Calculated properties

Calculations on C_O defect near the interface between amorphous Al2O3 and the amorphous InGa3Zn2O8 beneath it (distance from interface 1 into the amorphous InGa3Zn2O8: 1.0 Å) with DFT-HSE06 (remark: one site in one model; one charge is only metastable; the glass itself may hold the carrier; includes a wider rearrangement of the stack; an unsure charge correction; this method missed its lab check) yield a trap energy ET − EV for the +6/0 transition, with respect to the a-InGa3Zn2O8 valence band of 3.02 eV. Calculations on interstitial-type O defect near the boundary of non-crystalline HfO2 on non-crystalline InGa3Zn2O8 (inside the amorphous HfO2 film, 3.4 Å off interface 2, +2 state bonded to 2 hafnium and 1 oxygen, -2 state bonded to 3 hafnium) with DFT-r2SCAN (remark: one site in one model; a metastable level in HSE06; the glass itself may hold the carrier; includes a wider rearrangement of the stack; not converged with the cell's size; the same calculation in HSE06 missed its lab check) yield a trap energy ET − EV for the +1/0 transition, with respect to the a-InGa3Zn2O8 valence band of 0.50 eV.